{"compound": "BiSbSeTe2", "space_group": "P2/m, no. 10", "method": "PBE+D3(BJ)", "wavenumber of the lowest-lying optical phonon at the Brillouin zone centre (negative if imaginary) [cm^-1]": 43.56}
{"compound": "TiVW2N2 (100) surface", "space_group": "Imm2, no. 44", "system": "thickness t = 6.3 Å", "method": "DFT (PBE)", "DOS within ~0.2 eV of EF [states/eV per atom]": 0.749}
{"compound": "Ba4FeNiO8", "space_group": "Pc, no. 7", "system": "neutral missing oxygen atom (site 8 of 8), 28-site supercell", "method": "DFT (PBEsol)", "DOS within ~0.4 eV of EF [states/eV per atom]": 0.291, "spin polarization near EF [%]": 0.05, "net spin magnetic moment per cell [μ_B]": 13.45, "maximum site-projected spin moment [μ_B]": 2.947}
{"compound": "Ta3NbO10", "space_group": "Pm", "system": "N substituting for O (site 8 of 10), 10% N", "method": "DFT (LDA)", "remark": "doubtful: the moment doesn't fit the electron count, so bands are partly filled on this k-mesh", "net spin magnetic moment per cell [μ_B]": 0.666, "maximum site-projected spin moment [μ_B]": 0.474}
{"compound": "Zn2SO (010) surface", "space_group": "Cm, no. 8", "system": "thickness t = 15.6 Å", "method": "DFT (PBEsol)", "IP [eV]": 6.11}
{"compound": "AlNb2 (11-20) surface", "space_group": "P6_3/mmc, no. 194", "system": "thickness t = 7.0 Å", "method": "DFT (PBEsol)", "average nearest-neighbor distance [angstrom]": 2.702, "slab thickness between the outermost nuclei [angstrom]": 5.261, "minimum nearest-neighbour distance [angstrom]": 2.636}
{"compound": "Mo2S2TeSe", "space_group": "P3m1, no. 156", "system": "neutral molybdenum-on-selenium antisite (site 2 of 2), 36-site supercell, all Δμ = 0 relative to the elemental phases", "method": "DFT (LDA)", "remark": "doubtful: it includes the strain energy of another functional's geometry", "formation enthalpy [eV]": 5.00}
{"compound": "CoCu (001) surface", "space_group": "P2/m, no. 10", "system": "thickness t = 22.3 Å", "method": "DFT (PBEsol)", "average nearest-neighbor distance [angstrom]": 2.418, "slab thickness between the outermost nuclei [angstrom]": 20.43, "minimum nearest-neighbour distance [angstrom]": 2.363}